With r2SCAN+rVV10, we obtain for a surface Ru atom (bonded to H and 9 Ru; level with the adsorbate-free surface's top heavy atom; one of 4 alike) beside reacted Mo(C6H6)2 (split into C12H10Mo (on Ru) and 2 × H (on Ru)) on pristine ruthenium (0001) substrate (surface coverage 0.99 nm⁻²) (remark: other products may be lower) a bond length Ru-H of 1.92 Å, a shortest bond length Ru-Ru of 2.57 Å and a longest bond length Ru-Ru of 2.77 Å.